[r2SCAN+D3(BJ)] rock salt SrO: calculated VBM–CBM gap = 3.84 eV; vs expt.: band gap 6.0 eV (NaCl type, approximate)
[HSEsol+SOC] W2MoC2Si (Amm2): average DOS within approximately ±0.2 eV of the Fermi level = 0.268 states/eV per atom
[HSE06 hybrid DFT] SnO2 (Pbca), ε_biax = +1.5% in the (001) plane: εzz (z normal to the (001) plane) = -1.431 %
[WC] Ca2In4SO7 (R3m): calculated lowest direct bandgap = 1.402 eV
[rVV10] SiCl3 (R-3): min. optical phonon freq. at Γ (imag. as negative) = 36.54 cm^-1
[DFT (PBEsol)] geikielite (MgTiO3), ε_biax = +2% in the (11-20) plane: calculated lowest direct bandgap = 3.527 eV; vs expt.: unstrained MgTiO3 (geikielite, R-3): band gap 3.7 eV
[r2SCAN meta-GGA] Ag4Zn2InGa (Cmmm), +1.5% uniaxial strain along [001] (remark: without LO-TO splitting): highest phonon wavenumber at q = 0 (without LO–TO splitting) = 170 cm^-1
[r2SCAN meta-GGA] Na3AuSe2 (R-3c): hole effective mass (harmonic mean over directions) = 1.039 m₀
[HISS+SOC] Al5P2AsSb2 (R3m), ε_biax = -2% in the (0001) plane: mean atomic volume = 23.3 Å3/atom
[DFT (PBEsol)] Hg5ZnSe2Te4 (P3m1): K0 = 46 GPa
[DFT-LDA] AgYScAl (F-43m): average DOS within approximately ±0.2 eV of the Fermi level = 0.968 states/eV per atom, average Fermi velocity = 2.453 10⁵ m/s, GH = 29.04 GPa, E_VRH = 78.14 GPa, elastic stiffness c11 = 103.4 GPa, elastic stiffness c12 = 74.67 GPa
[DFT-LDA] stannite Cu2CdSnS4 (I-42m), uniaxial strain ε = +3.6% along [100] (remark: without LO-TO splitting): highest phonon wavenumber at q = 0 (without LO–TO splitting) = 339 cm^-1
[N12] TaCr2Mn (F-43m): mean atomic volume = 12.5 Å3/atom
[SevenNet-l3i5 (machine-learned potential)] Mg3Ir2Ag (P4/mmm): elastic stiffness c44 = 48.32 GPa, VRH Poisson's ratio = 0.369, polycrystalline longitudinal sound velocity = 3.722 km/s, vt (polycrystal) = 1.695 km/s, Debye temperature derived from elastic moduli = 226.5 K
[WC] Sr3MgN (Pm-3m): formation energy per atom = -0.33 eV/atom
[SCAN] Hf2RhAl3 (R-3m): formation energy per atom = -0.77 eV/atom
[HISS+SOC] InSn (P-1): calculated VBM–CBM gap = 0.00 eV; vs expt.: InSn (phase not stated): band gap 0 eV (a metal, no gap)
[DFT (PBEsol)] CrCoNi2 (P4/mmm) (remark: doubtful): magnetic moment per atom = 0.28 μB per atom
[PBEsol+D3(BJ)] Au3AgZn4 (R-3m), under an applied pressure of 10 GPa: average DOS within approximately ±0.2 eV of the Fermi level = 0.231 states/eV per atom
[revTPSS] α-NbPd3, sheared by +5.4% between the [110] and [001] axes: calculated VBM–CBM gap = 0.00 eV
[RPA@r2SCAN] ScAgS2 (P-3m1): formation energy per atom = -1.48 eV/atom
[HSE06+D3(BJ)] BaBi2O4 (C2/m), +1.2% biaxial strain in the (100) plane: min. optical phonon freq. at Γ (imag. as negative) = 42.25 cm^-1
[DSH] HfZr2TiO8 (Pm): calculated lowest direct bandgap = 7.452 eV
[DFT (PBEsol)] BeCu2SnSeS3 (P1): polycrystalline longitudinal sound velocity = 5.158 km/s, vt (polycrystal) = 2.692 km/s, Debye temperature derived from elastic moduli = 337.8 K
[r2SCAN+rVV10] Ba2Cu2Cd2S5 (C2/m), uniaxial strain ε = +1% along [001]: mean atomic volume = 22.8 Å3/atom
[DFT (PBEsol)] Nb3Cu (Pm-3n) (remark: without LO-TO splitting): highest phonon wavenumber at q = 0 (without LO–TO splitting) = 244 cm^-1
[PET-OMat-S (machine-learned potential)] BaMg2Cu2 (I4/mmm), uniaxial strain ε = -0.75% along [001]: mean atomic volume = 23.8 Å3/atom
[r2SCAN meta-GGA] MgHg4Se4Te (I-4m2), +2.4% biaxial strain in the (001) plane: min. optical phonon freq. at Γ (imag. as negative) = 13.67 cm^-1
[DFT (PBEsol)] ZnHg4Se2Te3 (I-4m2): min. optical phonon freq. at Γ (imag. as negative) = 16.99 cm^-1
[DFT-LDA] half-Heusler LiMgP: formation energy per atom = -0.80 eV/atom
[r2SCAN meta-GGA] Ni5Ag (P4/mmm): formation energy per atom = 0.14 eV/atom
[DFT (PBEsol)] CuGa3As2Te2 (P-4m2) (remark: without LO-TO splitting): highest phonon wavenumber at q = 0 (without LO–TO splitting) = 253 cm^-1